Calculated properties

Crystal; System; Theory; Remark; Initial mean ICOHP of intact O–Ti backbonds, surface O later bonded to 1 added H [eV]; avg. ICOHP (O–Ti back bonds, intact), after modification, surface O bound to 1 added H [eV]
initially bare (110)-oriented rutile TiO₂ after a surface uptake of 0.9 × 10¹⁴ HCl/cm²; 1.15 nm² cell; r2SCAN+rVV10; "from a provisional projection; sensitive to the slab's thickness"; -6.06; -3.63